r²SCAN predicts that SrLu4O7 [Cm] has a density of 9.22 g/cm³, an energy relative to the most stable decomposition products of 79 meV/atom and an atomization energy per atom of 6.90 eV per atom.
r²SCAN+U gives Cs3NiO2(O2)2 [P-1] a density of 4.07 g/cm³.
r²SCAN predicts that WMnGa4 [P6422] has a density of 9.48 g/cm³, an energy relative to the most stable decomposition products of 151 meV/atom, an atomization energy per atom of 3.74 eV per atom and a N(EF) of 0.38 per eV per atom.
r²SCAN+U predicts that CdMnCl4 [Fdd2] has a density of 3.59 g/cm³ and an energy relative to the most stable decomposition products of 21 meV/atom.